Computed values

Formula & System & Functional & Remark & Thermochemical onset at 0 K [eV] \\
\hline
dissociative ionization of gaseous Fe(CO)₂(NO)₂ by electron impact to give Fe(CO)₂(NO) + NO⁺ + 2 e⁻ & - & r2SCAN-D4//ωB97X-D3(BJ) & not checked against measurements & 12.15 \\
gas-phase ion-pair formation e⁻ + ZnMe(nBu) → Zn(nBu)⁺ + CH3⁻ + e⁻ & - & CCSD(T)//ωB97X-D3(BJ) & not checked against measurements & 9.83 \\
the gas-phase dissociative ionization e⁻ + CoHCl2 → CoCl2⁺ + H + 2 e⁻ & - & B2GP-PLYP-D3(BJ)//ωB97X-D3(BJ) & not checked against measurements; spin-contaminated & 11.46 \\
the gas-phase dissociative ionization e⁻ + HCOCl → CHCl + O⁺ + 2 e⁻ & - & PBE0-D3(BJ)//ωB97X-D3(BJ) & not checked against measurements; a ground state's spin is unsure & 21.67 \\
the gas-phase dissociative ionization e⁻ + HfF2(OH)2 → HfF(OH)2 + F⁺ + 2 e⁻ & - & B2GP-PLYP-D3(BJ)//ωB97X-D3(BJ) & not checked against measurements & 24.30 \\
the gas-phase dissociative ionization e⁻ + triaz → (CH3)2CHNNNC(CH3)2⁺ + H + 2 e⁻ & parent molecule: the neutral radical of the 1,3-diisopropyltriazenido ligand & B2GP-PLYP-D3(BJ)//ωB97X-D3(BJ) & not checked against measurements & 9.03 \\
gas-phase dissociative electron attachment e⁻ + Hf(EtCp)(NMe2)3 → Hf(EtCp)(NMe2)2 + NMe2⁻ & - & r2SCAN-D4//ωB97X-D3(BJ) & not checked against measurements & 3.22 \\
reaction SiCl₃(OSiH₃)(g) + e⁻ → SiCl₂(OSiH₃)(g) + Cl⁻(g) & - & PBE0-D3(BJ)//ωB97X-D3(BJ) & not checked against measurements & 1.18 \\
reaction SCl₃(g) + e⁻ → SCl₂(g) + Cl⁻(g) & - & r2SCAN-D4//ωB97X-D3(BJ) & not checked against measurements & -2.40 \\
gas-phase dissociative electron attachment e⁻ + HfCl3(dmp) → HfCl3⁻ + dmp & dmp: 3-dimethylaminopropyl & r2SCAN-D4//ωB97X-D3(BJ) & not checked against measurements & 2.77 \\
gas-phase dissociative electron attachment e⁻ + MeCp → C6H6⁻ (SMILES CC1=CC=C[C]1) + H & parent molecule: methylcyclopentadienyl radical & B2GP-PLYP-D3(BJ)//ωB97X-D3(BJ) & not checked against measurements & 3.14 \\
dissociative electron ionisation of an isolated Ru(CO)₃(N₂) molecule into Ru(CO)₃⁺, neutral N₂ and 2 outgoing electrons & - & PBE0-D3(BJ)//ωB97X-D3(BJ) & not checked against measurements & 8.40 \\
gas-phase electron-impact dissociative ionization Pd(PF₃) + e⁻ → PF₃⁺ + Pd + 2e⁻ & - & r2SCAN-D4//ωB97X-D3(BJ) & not checked against measurements & 13.47 \\
the gas-phase dissociative ionization e⁻ + GeHEt3 → GeEt3 + H⁺ + 2 e⁻ & - & B2GP-PLYP-D3(BJ)//ωB97X-D3(BJ) & not checked against measurements & 17.13 \\
the gas-phase ion-pair formation e⁻ + WO2(OH) → WO2⁺ + OH⁻ + e⁻ & - & r2SCAN-D4//ωB97X-D3(BJ) & not checked against measurements & 12.42 \\
gas-phase dissociative ionization e⁻ + InCl(NEt2) → In(NEt2) + Cl⁺ + 2 e⁻ & - & B2GP-PLYP-D3(BJ)//ωB97X-D3(BJ) & not checked against measurements & 15.25 \\
gas-phase dissociative ionization e⁻ + GaMe2(NH3) → GaMe(NH3)⁺ + CH3 + 2 e⁻ & - & PBE0-D3(BJ)//ωB97X-D3(BJ) & not checked against measurements & 8.22 \\
Br⁻ + SbFBr⁺ ion-pair channel of gas-phase SbFBr₂ under electron impact & - & ωB97M-V//ωB97X-D3(BJ) & not checked against measurements & 7.90 \\
gas-phase dissociative electron attachment e⁻ + MoCl3(NMe2) → MoCl3 + NMe2⁻ & - & r2SCAN-D4//ωB97X-D3(BJ) & not checked against measurements & 2.46 \\
gas-phase dissociative electron attachment e⁻ + SiH2(NCMe) → SiH(NCMe) + H⁻ & NCMe: acetonitrile & CCSD(T)//ωB97X-D3(BJ) & not checked against measurements & 2.44 \\
O⁻ + NbO(OH)⁺ ion-pair channel of gas-phase NbO₂(OH) under electron impact & - & B2GP-PLYP-D3(BJ)//ωB97X-D3(BJ) & not checked against measurements & 12.77 \\
gas-phase dissociative ionization e⁻ + PH2(NEtMe) → PH2⁺ + NEtMe + 2 e⁻ & - & ωB97M-V//ωB97X-D3(BJ) & not checked against measurements & 12.48 \\
F-atom loss on electron ionization of gaseous SiHFI₂ (products: SiHI₂⁺ + F + 2 e⁻) & - & CCSD(T)//ωB97X-D3(BJ) & not checked against measurements & 13.67 \\
gas-phase dissociative ionization e⁻ + Al(EtCp)Me2 → AlMe2⁺ + EtCp + 2 e⁻ & - & ωB97M-V//ωB97X-D3(BJ) & not checked against measurements & 9.48 \\